First-principles data

Formula & Symmetry & Case & Functional & Energy relative to the unstrained structure [meV/atom] & Average in-plane stress (σ_xx + σ_yy)/2 (tensile > 0) [GPa] \\
\hline
CuInAl₃GaO₈ & R3m & biaxially strained by -1.5% in the (0001) plane, cell otherwise fixed & DFT-r2SCAN & 6.390 & -6.958 \\
cubic MnZrF₆ & - & (001) plane strained biaxially by -0.5% & PET-OMat-S (machine-learned potential) & 0.503 & -0.911 \\